Relaxed structures from a DFT study of Ca on Ga's site at the threading edge (a-type) dislocation in GaN (P63mc)

They can include metastable forms and reference structures, such as a clean host or a free molecule. Learned potentials proposed many of the starting structures, and made any amorphous part.

The defect in the dipole's cell (CaGa339N340, charge -1), relaxed in r2SCAN:
680
Lattice="27.1054 0 -0.0001 1.511 27.6512 -0.0001 0 0 10.3674" pbc="T T T"
Ga 22.86 1.595 0.001
Ga 26.248 1.752 0.003
Ga 2.558 1.938 0.003
Ga 9.428 1.95 0
Ga 21.163 4.276 -0.001
Ga 24.465 4.35 -0.001
Ga 4.122 4.738 0.004
Ga 7.867 4.755 0.003
Ga 19.524 7.011 -0.001
Ga 22.72 7.034 0
Ga 25.909 7.145 0
Ga 1.944 7.354 0
Ga 17.975 9.806 0
Ga 21.074 9.773 0.002
Ga 14.91 9.941 -0.001
Ga 24.164 9.851 0.005
Ga 27.192 10.048 0.005
Ga 11.896 10.131 0.001
Ga 3.01 10.378 0.001
Ga 22.578 12.567 0.004
Ga 25.585 12.771 0.005
Ga 1.441 13.061 0.005
Ga 10.527 13.124 0
Ga 4.45 13.268 0.004
Ga 7.513 13.287 0.003
Ga 26.977 15.774 0.007
Ga 12.08 15.863 -0.001
Ga 2.893 15.976 0.008
Ga 9.047 16.015 0.004
Ga 5.968 16.057 0.006
Ga 22.401 18.129 0.017
Ga 25.323 18.486 0.01
Ga 1.27 18.685 0.013
Ga 10.624 18.747 0.002
Ga 4.379 18.797 0.009
Ga 7.508 18.816 0.005
Ga 23.196 21.121 0.026
Ga 2.668 21.494 0.007
Ga 9.12 21.544 0.001
Ga 5.9 21.561 0.004
Ga 24.543 23.902 0.008
Ga 27.958 24.105 0.008
Ga 4.206 24.248 0.004
Ga 7.512 24.289 0.002
Ga 22.719 26.483 -0.001
Ga 26.141 26.659 0.005
Ga 2.448 26.846 0.005
Ga 12.554 26.841 -0.001
Ga 5.84 26.998 0.002
Ga 9.179 26.996 0
N 19.589 18.007 1.844
N 18.55 21.245 1.844
N 17.977 9.809 1.945
N 21.078 9.773 1.946
N 14.904 9.947 1.946
N 24.172 9.853 1.948
N 11.877 10.143 1.946
N 27.21 10.053 1.948
N 3.034 10.377 1.929
N 8.941 10.419 1.927
N 5.987 10.652 1.905
N 19.525 12.55 1.933
N 22.577 12.569 1.938
N 16.497 12.691 1.936
N 25.581 12.775 1.944
N 13.506 12.912 1.942
N 1.435 13.069 1.943
N 10.53 13.135 1.939
N 4.437 13.295 1.935
N 7.525 13.315 1.934
N 21.049 15.265 1.918
N 18.033 15.403 1.92
N 24.019 15.467 1.928
N 15.078 15.682 1.935
N 26.973 15.784 1.947
N 12.083 15.878 1.94
N 2.886 15.992 1.946
N 9.056 16.031 1.942
N 5.969 16.07 1.945
N 22.442 18.163 1.941
N 16.695 18.441 1.922
N 25.358 18.497 1.946
N 13.68 18.619 1.936
N 7.511 18.823 1.949
N 10.621 18.758 1.945
N 23.349 21.133 1.942
N 15.492 21.293 1.939
N 12.312 21.45 1.947
N 26.61 21.361 1.938
N 19.525 1.526 1.964
N 16.194 1.587 1.965
N 22.858 1.568 1.967
N 26.252 1.725 1.968
N 12.813 1.755 1.963
N 2.565 1.916 1.97
N 9.421 1.931 1.968
N 5.997 2.094 1.976
N 17.885 4.274 1.96
N 21.166 4.26 1.961
N 24.473 4.332 1.964
N 14.588 4.37 1.961
N 0.731 4.495 1.967
N 11.241 4.539 1.965
N 4.169 4.711 1.975
N 7.818 4.731 1.975
N 19.525 7.004 1.955
N 22.734 7.026 1.956
N 16.324 7.069 1.955
N 25.955 7.141 1.958
N 13.12 7.21 1.956
N 2.092 7.361 1.956
N 9.891 7.414 1.955
N 5.211 7.798 1.956
N 6.779 7.809 1.956
N 1.287 18.7 1.953
N 4.387 18.804 1.952
N 2.701 21.494 1.955
N 9.117 21.542 1.953
N 5.911 21.558 1.956
N 21.02 23.61 1.977
N 17.471 23.933 1.958
N 24.57 23.881 1.974
N 14.125 24.069 1.954
N 27.978 24.091 1.967
N 4.213 24.233 1.964
N 10.806 24.217 1.958
N 7.513 24.276 1.962
N 22.716 26.447 1.971
N 19.35 26.459 1.967
N 26.146 26.631 1.969
N 15.926 26.657 1.961
N 2.453 26.821 1.967
N 12.55 26.822 1.962
N 5.838 26.976 1.969
N 9.182 26.976 1.967
Ca 20.388 20.06 2.195
Ga 17.855 0.666 2.59
Ga 21.193 0.656 2.592
Ga 14.467 0.836 2.591
Ga 24.586 0.816 2.596
Ga 0.892 1.005 2.597
Ga 11.084 1.008 2.593
Ga 4.312 1.177 2.594
Ga 7.682 1.178 2.592
Ga 16.22 3.434 2.592
Ga 19.523 3.373 2.592
Ga 22.831 3.415 2.594
Ga 12.88 3.592 2.592
Ga 26.185 3.562 2.596
Ga 2.484 3.754 2.6
Ga 9.499 3.773 2.597
Ga 5.996 3.972 2.599
Ga 17.91 6.118 2.593
Ga 21.136 6.102 2.594
Ga 14.687 6.214 2.592
Ga 24.373 6.173 2.595
Ga 0.528 6.331 2.595
Ga 11.449 6.379 2.592
Ga 3.818 6.534 2.596
Ga 8.175 6.556 2.595
Ga 19.52 8.845 2.594
Ga 16.402 8.912 2.594
Ga 22.65 8.866 2.597
Ga 25.757 8.978 2.6
Ga 13.322 9.054 2.595
Ga 1.699 9.188 2.601
Ga 10.29 9.247 2.598
Ga 4.609 9.556 2.595
Ga 7.377 9.572 2.593
Ga 17.978 11.645 2.591
Ga 21.056 11.605 2.593
Ga 24.133 11.686 2.599
Ga 14.941 11.792 2.591
Ga 27.15 11.898 2.598
Ga 11.945 11.997 2.592
Ga 3.005 12.2 2.598
Ga 8.972 12.241 2.595
Ga 5.986 12.408 2.596
Ga 19.507 14.374 2.581
Ga 22.578 14.386 2.597
Ga 16.491 14.529 2.583
Ga 25.58 14.609 2.599
Ga 13.523 14.765 2.587
Ga 1.435 14.902 2.599
Ga 10.528 14.969 2.592
Ga 4.445 15.1 2.6
Ga 7.506 15.12 2.597
Ga 21.012 17.061 2.592
Ga 18.072 17.248 2.559
Ga 24.002 17.268 2.601
Ga 15.138 17.536 2.578
Ga 26.934 17.622 2.605
Ga 12.117 17.718 2.588
Ga 2.862 17.816 2.602
Ga 5.954 17.891 2.598
Ga 9.054 17.856 2.594
Ga 17.051 20.271 2.556
Ga 25.154 20.336 2.619
Ga 1.146 20.526 2.598
Ga 13.865 20.452 2.575
Ga 4.323 20.632 2.595
Ga 10.695 20.588 2.586
Ga 7.512 20.652 2.592
Ga 19.083 22.928 2.584
Ga 22.917 22.901 2.62
Ga 15.752 23.114 2.571
Ga 26.34 23.167 2.6
Ga 2.579 23.319 2.596
Ga 12.431 23.28 2.583
Ga 5.875 23.389 2.593
Ga 9.148 23.375 2.589
Ga 21.029 25.517 2.587
Ga 17.584 25.742 2.589
Ga 24.475 25.713 2.596
Ga 14.202 25.899 2.587
Ga 27.896 25.918 2.596
Ga 4.176 26.07 2.594
Ga 7.511 26.117 2.592
Ga 10.838 26.056 2.589
Ga 22.766 19.687 3.153
N 17.914 6.122 4.546
N 21.129 6.108 4.547
N 14.711 6.214 4.545
N 24.349 6.178 4.547
N 0.448 6.323 4.545
N 11.533 6.365 4.543
N 3.562 6.493 4.525
N 8.437 6.513 4.524
N 19.517 8.837 4.539
N 16.403 8.9 4.538
N 22.644 8.858 4.54
N 13.338 9.036 4.537
N 25.741 8.966 4.54
N 1.663 9.165 4.537
N 10.331 9.223 4.535
N 4.538 9.539 4.507
N 7.452 9.556 4.506
N 17.968 11.625 4.53
N 21.057 11.589 4.533
N 24.14 11.669 4.537
N 14.931 11.77 4.532
N 27.16 11.875 4.538
N 11.938 11.973 4.535
N 3.004 12.191 4.529
N 8.977 12.232 4.527
N 5.988 12.37 4.516
N 19.502 14.346 4.514
N 22.589 14.368 4.527
N 16.474 14.502 4.521
N 25.598 14.584 4.536
N 13.507 14.738 4.531
N 1.449 14.885 4.538
N 10.518 14.953 4.533
N 4.455 15.08 4.534
N 7.499 15.101 4.532
N 21.033 17.034 4.511
N 18.025 17.2 4.491
N 24.012 17.257 4.537
N 15.116 17.506 4.521
N 26.948 17.604 4.543
N 12.105 17.702 4.534
N 2.874 17.803 4.544
N 9.046 17.844 4.538
N 5.956 17.882 4.541
N 19.899 19.824 4.477
N 21.362 19.936 4.538
N 17.013 20.254 4.518
N 13.858 20.449 4.535
N 1.188 20.531 4.55
N 4.34 20.635 4.549
N 10.691 20.588 4.542
N 7.515 20.654 4.546
N 15.76 23.139 4.544
N 12.43 23.298 4.548
N 17.849 0.691 4.558
N 21.198 0.686 4.56
N 14.468 0.859 4.555
N 24.588 0.852 4.559
N 0.894 1.04 4.561
N 11.084 1.035 4.557
N 4.318 1.214 4.564
N 7.677 1.211 4.563
N 19.522 3.389 4.554
N 22.829 3.436 4.555
N 16.22 3.451 4.553
N 12.888 3.607 4.554
N 26.178 3.585 4.556
N 2.473 3.772 4.564
N 9.512 3.785 4.562
N 5.997 4.033 4.575
N 25.221 20.348 4.576
N 19.169 22.945 4.557
N 22.902 22.943 4.581
N 26.351 23.201 4.566
N 2.586 23.345 4.56
N 5.877 23.407 4.555
N 9.147 23.391 4.551
N 21.034 25.558 4.563
N 17.594 25.755 4.556
N 24.48 25.751 4.562
N 14.201 25.928 4.552
N 27.902 25.961 4.559
N 4.183 26.104 4.56
N 7.511 26.142 4.557
N 10.832 26.084 4.555
Ga 4.884 7.717 5.091
Ga 7.11 7.731 5.09
Ga 19.574 18.077 5.145
Ga 18.708 21.104 5.144
Ga 19.524 1.543 5.182
Ga 16.192 1.607 5.181
Ga 22.859 1.594 5.184
Ga 12.819 1.773 5.183
Ga 26.249 1.753 5.186
Ga 2.56 1.941 5.187
Ga 9.428 1.951 5.184
Ga 5.998 2.127 5.183
Ga 17.885 4.287 5.182
Ga 21.163 4.274 5.183
Ga 24.464 4.349 5.183
Ga 14.595 4.383 5.18
Ga 0.71 4.509 5.182
Ga 11.263 4.547 5.179
Ga 4.123 4.739 5.188
Ga 7.867 4.756 5.187
Ga 19.524 7.01 5.183
Ga 22.719 7.033 5.184
Ga 16.336 7.072 5.181
Ga 25.909 7.144 5.183
Ga 13.168 7.207 5.179
Ga 1.945 7.353 5.184
Ga 10.043 7.402 5.181
Ga 17.975 9.805 5.184
Ga 21.074 9.772 5.186
Ga 14.909 9.938 5.183
Ga 24.164 9.85 5.189
Ga 27.194 10.044 5.189
Ga 11.895 10.13 5.184
Ga 3.011 10.376 5.184
Ga 8.968 10.416 5.182
Ga 5.989 10.576 5.172
Ga 19.519 12.547 5.181
Ga 22.577 12.568 5.188
Ga 16.491 12.682 5.18
Ga 25.589 12.762 5.189
Ga 13.5 12.894 5.18
Ga 1.442 13.059 5.188
Ga 10.526 13.123 5.184
Ga 4.45 13.267 5.188
Ga 7.514 13.287 5.186
Ga 21.038 15.275 5.179
Ga 18.037 15.403 5.166
Ga 24.023 15.464 5.197
Ga 15.074 15.661 5.172
Ga 26.979 15.77 5.188
Ga 12.078 15.862 5.182
Ga 2.896 15.975 5.191
Ga 9.046 16.014 5.187
Ga 5.97 16.056 5.189
Ga 22.406 18.212 5.17
Ga 16.705 18.416 5.152
Ga 25.344 18.495 5.178
Ga 13.687 18.605 5.177
Ga 1.287 18.691 5.192
Ga 10.62 18.747 5.185
Ga 4.388 18.798 5.192
Ga 7.51 18.816 5.189
Ga 23.316 21.042 5.152
Ga 15.518 21.291 5.16
Ga 26.654 21.373 5.219
Ga 2.72 21.503 5.193
Ga 9.121 21.546 5.185
Ga 12.321 21.451 5.178
Ga 5.918 21.564 5.189
Ga 21.04 23.658 5.18
Ga 17.508 23.904 5.177
Ga 24.566 23.898 5.192
Ga 14.136 24.083 5.177
Ga 27.979 24.126 5.191
Ga 10.809 24.233 5.181
Ga 4.216 24.257 5.188
Ga 7.515 24.292 5.185
Ga 19.349 26.479 5.178
Ga 22.723 26.474 5.18
Ga 15.936 26.667 5.183
Ga 26.145 26.662 5.188
Ga 12.553 26.844 5.182
Ga 2.454 26.854 5.189
Ga 5.843 27.002 5.186
Ga 9.18 26.998 5.183
N 19.524 1.526 7.148
N 16.194 1.586 7.148
N 12.816 1.751 7.148
N 17.884 4.275 7.144
N 21.166 4.261 7.145
N 24.473 4.333 7.147
N 14.588 4.37 7.145
N 11.242 4.538 7.149
N 19.525 7.005 7.138
N 22.734 7.028 7.14
N 16.324 7.07 7.138
N 25.955 7.143 7.142
N 13.121 7.21 7.14
N 2.092 7.361 7.141
N 9.892 7.414 7.139
N 5.211 7.798 7.139
N 6.78 7.809 7.14
N 17.977 9.811 7.129
N 21.078 9.776 7.13
N 14.905 9.948 7.13
N 24.17 9.857 7.133
N 11.877 10.143 7.13
N 27.21 10.054 7.132
N 3.034 10.377 7.113
N 8.942 10.418 7.111
N 5.987 10.651 7.089
N 19.525 12.557 7.117
N 22.572 12.581 7.123
N 16.499 12.696 7.121
N 25.581 12.777 7.129
N 13.506 12.911 7.125
N 1.435 13.068 7.127
N 10.531 13.134 7.123
N 4.437 13.294 7.119
N 7.525 13.314 7.118
N 21.035 15.291 7.099
N 18.04 15.416 7.099
N 24.019 15.478 7.131
N 15.077 15.68 7.117
N 26.975 15.784 7.13
N 12.083 15.878 7.124
N 2.887 15.991 7.13
N 9.056 16.031 7.126
N 5.97 16.069 7.129
N 19.562 18.106 7.08
N 22.481 18.152 7.088
N 16.676 18.435 7.094
N 25.369 18.501 7.127
N 13.674 18.621 7.12
N 1.293 18.701 7.135
N 4.389 18.804 7.136
N 7.511 18.823 7.133
N 10.618 18.758 7.128
N 18.55 21.161 7.104
N 23.479 21.16 7.105
N 15.462 21.307 7.116
N 2.706 21.493 7.147
N 9.114 21.543 7.138
N 12.302 21.453 7.131
N 5.912 21.558 7.142
N 17.492 23.895 7.139
N 14.126 24.07 7.139
N 4.214 24.234 7.149
N 10.806 24.218 7.142
N 7.513 24.277 7.146
N 15.933 26.645 7.146
N 12.551 26.822 7.146
N 22.859 1.57 7.15
N 26.253 1.727 7.151
N 2.565 1.916 7.154
N 9.422 1.931 7.152
N 5.998 2.094 7.16
N 0.731 4.496 7.151
N 4.169 4.712 7.159
N 7.819 4.73 7.159
N 26.622 21.359 7.171
N 21.031 23.629 7.154
N 24.577 23.895 7.157
N 27.979 24.094 7.152
N 19.351 26.456 7.15
N 22.718 26.452 7.153
N 26.148 26.636 7.153
N 2.454 26.823 7.152
N 5.838 26.977 7.153
N 9.182 26.976 7.151
Ga 21.035 17.1 7.733
Ga 18.045 17.243 7.741
Ga 19.885 19.939 7.656
Ga 22.122 19.97 7.682
Ga 16.952 20.258 7.743
Ga 19.143 22.913 7.747
Ga 17.852 0.665 7.773
Ga 21.194 0.66 7.775
Ga 14.471 0.829 7.775
Ga 24.587 0.819 7.779
Ga 0.893 1.006 7.781
Ga 11.085 1.008 7.777
Ga 4.312 1.177 7.778
Ga 7.682 1.178 7.776
Ga 16.22 3.434 7.775
Ga 19.522 3.373 7.776
Ga 22.831 3.416 7.777
Ga 12.882 3.59 7.776
Ga 26.186 3.564 7.779
Ga 2.484 3.755 7.784
Ga 9.499 3.773 7.781
Ga 5.996 3.972 7.783
Ga 17.91 6.118 7.776
Ga 21.136 6.103 7.777
Ga 14.688 6.214 7.776
Ga 24.373 6.174 7.778
Ga 0.528 6.332 7.778
Ga 11.45 6.378 7.776
Ga 3.818 6.535 7.78
Ga 8.175 6.556 7.779
Ga 19.52 8.846 7.778
Ga 16.403 8.913 7.778
Ga 22.649 8.868 7.781
Ga 25.756 8.981 7.784
Ga 13.323 9.055 7.779
Ga 1.699 9.188 7.785
Ga 10.291 9.247 7.782
Ga 4.609 9.556 7.778
Ga 7.377 9.572 7.777
Ga 17.979 11.647 7.774
Ga 21.056 11.609 7.777
Ga 24.129 11.693 7.781
Ga 14.943 11.794 7.775
Ga 27.149 11.899 7.782
Ga 11.945 11.996 7.776
Ga 3.005 12.2 7.781
Ga 8.972 12.241 7.778
Ga 5.987 12.408 7.78
Ga 19.51 14.381 7.767
Ga 22.569 14.403 7.777
Ga 16.495 14.534 7.766
Ga 25.579 14.614 7.781
Ga 13.523 14.763 7.77
Ga 1.435 14.902 7.781
Ga 10.528 14.968 7.776
Ga 4.445 15.1 7.783
Ga 7.506 15.12 7.781
Ga 24.003 17.309 7.768
Ga 15.124 17.53 7.762
Ga 26.936 17.626 7.778
Ga 12.112 17.717 7.772
Ga 2.864 17.816 7.783
Ga 5.955 17.891 7.781
Ga 9.052 17.855 7.778
Ga 25.099 20.319 7.767
Ga 1.145 20.522 7.79
Ga 13.845 20.454 7.764
Ga 4.324 20.631 7.782
Ga 10.689 20.589 7.772
Ga 7.511 20.652 7.778
Ga 22.917 22.913 7.761
Ga 15.752 23.118 7.758
Ga 26.336 23.168 7.783
Ga 2.577 23.319 7.779
Ga 12.43 23.282 7.767
Ga 5.874 23.39 7.777
Ga 9.148 23.376 7.773
Ga 21.032 25.527 7.766
Ga 17.593 25.72 7.769
Ga 24.477 25.721 7.778
Ga 14.203 25.899 7.771
Ga 27.895 25.919 7.781
Ga 4.176 26.07 7.779
Ga 7.511 26.118 7.776
Ga 10.838 26.057 7.773
N 21.056 17.011 9.65
N 17.847 0.696 9.741
N 21.198 0.691 9.743
N 24.587 0.849 9.743
N 14.469 0.858 9.738
N 0.891 1.035 9.745
N 11.084 1.033 9.741
N 4.316 1.211 9.748
N 7.677 1.21 9.747
N 19.522 3.392 9.737
N 22.83 3.437 9.739
N 16.219 3.453 9.736
N 12.888 3.607 9.737
N 26.178 3.584 9.74
N 2.472 3.769 9.748
N 9.512 3.784 9.746
N 17.914 6.123 9.73
N 21.129 6.109 9.731
N 14.711 6.215 9.729
N 24.349 6.178 9.731
N 0.448 6.323 9.729
N 11.533 6.366 9.726
N 3.561 6.493 9.709
N 8.437 6.513 9.708
N 19.517 8.838 9.723
N 16.403 8.902 9.721
N 22.644 8.859 9.724
N 13.339 9.038 9.721
N 25.742 8.967 9.724
N 1.661 9.168 9.72
N 10.331 9.223 9.719
N 4.537 9.54 9.691
N 7.452 9.556 9.69
N 17.968 11.626 9.713
N 21.057 11.591 9.716
N 24.141 11.671 9.719
N 14.934 11.774 9.716
N 27.156 11.882 9.723
N 11.939 11.974 9.719
N 3.002 12.193 9.713
N 8.977 12.233 9.71
N 5.987 12.371 9.7
N 19.5 14.347 9.699
N 22.588 14.366 9.707
N 16.484 14.514 9.704
N 25.589 14.6 9.719
N 13.511 14.741 9.715
N 1.444 14.89 9.721
N 10.519 14.955 9.717
N 4.452 15.082 9.717
N 7.499 15.102 9.716
N 18.057 17.224 9.663
N 23.981 17.303 9.709
N 15.136 17.511 9.707
N 26.923 17.614 9.724
N 12.113 17.704 9.718
N 2.86 17.807 9.727
N 9.047 17.846 9.723
N 5.951 17.884 9.725
N 17.091 20.24 9.694
N 24.942 20.313 9.735
N 13.889 20.449 9.723
N 28.197 20.522 9.744
N 4.306 20.635 9.736
N 10.698 20.588 9.728
N 7.507 20.655 9.732
N 19.192 22.968 9.709
N 22.861 22.952 9.738
N 15.773 23.131 9.729
N 26.311 23.182 9.748
N 2.568 23.336 9.742
N 12.434 23.295 9.731
N 5.87 23.404 9.738
N 9.146 23.389 9.735
N 21.032 25.576 9.746
N 17.595 25.753 9.735
N 24.471 25.75 9.747
N 14.203 25.924 9.736
N 27.892 25.946 9.745
N 4.177 26.097 9.744
N 7.509 26.139 9.741
N 10.833 26.082 9.739
N 5.997 4.032 9.759
N 20.217 19.865 9.783
N 21.789 19.881 9.752
Ga 4.883 7.717 10.274
Ga 7.109 7.732 10.274
Ga 19.63 18.043 10.338
Ga 18.761 21.15 10.325
Ga 19.523 1.546 10.366
Ga 16.191 1.609 10.365
Ga 12.819 1.772 10.366
Ga 5.997 2.126 10.366
Ga 17.885 4.288 10.365
Ga 14.595 4.384 10.364
Ga 0.71 4.509 10.365
Ga 11.263 4.547 10.362
Ga 16.336 7.073 10.365
Ga 13.168 7.208 10.363
Ga 10.043 7.403 10.365
Ga 8.968 10.417 10.366
Ga 5.989 10.577 10.356
Ga 19.519 12.546 10.366
Ga 16.494 12.689 10.363
Ga 13.501 12.896 10.365
Ga 21.037 15.264 10.364
Ga 18.045 15.415 10.36
Ga 24.012 15.476 10.362
Ga 15.078 15.663 10.359
Ga 16.73 18.41 10.357
Ga 13.699 18.604 10.363
Ga 15.562 21.284 10.363
Ga 26.509 21.339 10.358
Ga 12.336 21.448 10.363
Ga 21.026 23.69 10.363
Ga 17.516 23.906 10.363
Ga 14.142 24.077 10.361
Ga 10.81 24.23 10.365
Ga 19.345 26.487 10.363
Ga 15.937 26.667 10.365
